First-principles data

Formula & Space group & System & Theory & Remark & Result \\
\hline
CdHg3S4 & Pmn21, no. 31 & sulfur vacancy (V(S)), crystallographic site 2a located at 0, 0.83, 0.13 & r2SCAN+rVV10 with HSE06 band edges & further charges may be stable & (0/2+) charge transition level above the VBM 0.60 eV; (0/2+) charge transition level below the CBM 0.29 eV \\
Zn2CdMgSe4 & I-42m, no. 121 & magnesium vacancy (V(Mg)) & r2SCAN+rVV10 with HSE06 band edges & further charges may be stable & no. of unpaired e⁻ (charge +2) 0.00; no. of unpaired e⁻ (charge 0) 0.00; no. of unpaired e⁻ (charge -1) 1; no. of unpaired e⁻ (charge -2) 0.00 \\
Ba6Te5 & C2/m, no. 12 & neutral tellurium vacancy (V(Te)), Wyckoff site 4h, x = 0, y = 0.17, z = 0.5, tellurium-rich growth & r2SCAN+rVV10 & - & unrelaxed defect formation energy 4.51 eV; change in net magnetisation -1.5 Bohr magnetons \\
Sc0.5Ca0.5S & Fm-3m, no. 225 & randomly substituted solid solution & r²SCAN & - & average Sc–S nearest-neighbor distance 2.67 Å; average Ca–S nearest-neighbor distance 2.77 Å \\
K2LiAlH6 & R-3m & self-trapped hole & r²SCAN & - & E_trap 0.03 eV; level position above the VBM 0.76 eV; distortion energy E_dist 0.73 eV \\
chalcopyrite CuBSe2 & - & substitutional fluorine on the selenium site (F(Se)) & r2SCAN with HSE06 band edges & - & zero-phonon line (ZPL) for hole capture at q = 0 1.23 eV; Franck–Condon shift for hole capture at charge 0 0.40 eV; mean phonon energy of the q → q + 1 hole-capture transition with q = 0 44 meV; lower bound to the Huang-Rhys S factor for hole capture at a centre in charge state 0 9.1; classical barrier for nonradiative hole capture in charge state 0 0.42 eV; peak emission energy E_em for hole capture at charge 0 (if radiative) 0.82 eV \\
LiB13C2 & Imma, no. 74 & lithium vacancy (V(Li)), at the allowed chemical potentials that minimize its formation energy & r2SCAN with HSE06 band edges & - & formation energy ΔE_f with the Fermi level at the center of the bandgap -0.43 eV \\
delafossite CuInO2 & R-3m & interstitial In & r2SCAN with HSE06 band edges & further charges may be stable & zero-phonon line energy E_ZPL for capture of an electron by the defect with charge +2 1.22 eV; lattice reorganization energy λ (e⁻ capture, initial q = +2) 0.25 eV; average vibrational quantum for electron capture by a centre of charge +2 35 meV; Huang–Rhys factor (lower bound) for electron capture in the +2 charge state 7.2; classical barrier height E_b for radiationless electron capture at defect charge +2 0.92 eV; peak emission energy E_em for electron capture at charge +2 (if radiative) 0.97 eV \\
HfCa2O4 & Pbam, no. 55 & neutral hafnium vacancy (V(Hf)), Hf-rich growth conditions & r²SCAN & - & formation enthalpy 16.37 eV \\
BaIn2Te2S2 & Cccm & (011) surface, ending in Te over S & r2SCAN+rVV10 & - & calculated E_g,surf 2.01 eV \\
CuCaP & P63/mmc, no. 194 & substitutional oxygen on the phosphorus site (O(P)), at the allowed chemical potentials that minimize its formation energy & r2SCAN with HSE06 band edges & - & defect formation energy of the +1 charge state for E_F at the valence band edge 3.71 eV; defect formation energy of the 0 charge state for E_F at the valence band edge 3.70 eV; defect formation energy of the -1 charge state for E_F at the valence band edge 3.96 eV \\
B2 iron monosilicide & - & (1 1 1) surface plane, outermost layer half a layer of Fe, subsurface Si & r²SCAN & - & E_surf 2.46 J m-2 \\
chalcopyrite CaGeN2 & - & (1 0 0) surface plane, outermost layer N, subsurface half a layer of N and Ca2Ge2 & r²SCAN & - & occupied surface-state energy relative to the VBM 1.39 eV; energy of the lowest unoccupied surface state below the CBM 1.75 eV; scalar surface stress ½ Tr f (positive if tensile) 0.5 N/m \\
fergusonite YNbO4 & C2/c & Y on Nb's site & HSE06 & further charges may be stable & (−/0) charge transition level above the VBM 0.72 eV; (−/0) charge transition level below the CBM 4.52 eV; (2−/−) charge transition level above the VBM 1.24 eV; (2−/−) charge transition level below the CBM 4.00 eV \\
hafnium zirconate & Cmmm, no. 65 & substitutional chromium on the zirconium site (Cr(Zr)) & r2SCAN with HSE06 band edges & - & 300 K emission peak width (FWHM) for capture of a CBM electron by the 0 charge state 0.65 eV \\
Hf3GeO8 & P-43m, no. 215 & hafnium vacancy (V(Hf)), at the allowed chemical potentials that minimize its formation energy & r2SCAN with HSE06 band edges & - & formation energy ΔE_f with the Fermi level at the center of the bandgap 1.89 eV \\